DFT results

Compound  Space group  Case  Method  Remark  Result
YbAuBi intermetallic  P6_3mc  -  r2SCAN + spin-orbit coupling  The undoped crystal's own electrons and holes change the coefficient by 10 μV/K or more up to 10²¹ per cm³ at 300 K, up to 10²¹ at 600 K and up to 10²¹ at 900 K, and the second set's often at heavier doping and lower temperature too. Those values, of which some even have their sign reversed, hang on the overlap, and on giving electrons and holes the same relaxation time. r2SCAN can close a real gap  σ_a/τ (undoped, 300 K) 49 ×10¹⁸ per Ω m s; σ_a/τ (undoped, 600 K) 85 ×10¹⁸ per Ω m s; σ_a/τ (undoped, 900 K) 120 ×10¹⁸ per Ω m s; σ_c/τ (undoped, 300 K) 25 ×10¹⁸ per Ω m s; σ_c/τ (undoped, 600 K) 44 ×10¹⁸ per Ω m s; σ_c/τ (undoped, 900 K) 70 ×10¹⁸ per Ω m s
K2Zr(BO3)2  R-3m  temp. 300 K  r²SCAN  -  phonon thermal conductivity in the a direction inside one 100 nm grain 4.1 W/(m K); lattice thermal conductivity along the b axis within a single 100 nm grain 4.1 W/(m K); intragrain lattice thermal conductivity along c for a grain size of 100 nm 1.9 W/(m K)
rock-salt YP  -  -  r²SCAN  -  resistivity temperature coefficient α at 300 K 0.41 % per K; electrical resistivity at 77 K 2.7 μΩ-cm; ρ_wire (8 nm, 300 K, best of three axes) 140 μΩ-cm; current-weighted carrier mean free path ℓ (300 K) 28 nm; τ_Drude (300 K) 45 fs; electronic heat conductivity λ_e at 300 K by the Wiedemann–Franz–Lorenz law 19 W/(m K)
B3 MgTe  -  -  HSE  -  high-frequency dielectric constant 4.99; n 2.23; birefringence 0.000; sub-bandgap reflectance 0.146; electronic contribution to the polarizability 9.10 Å³ per formula unit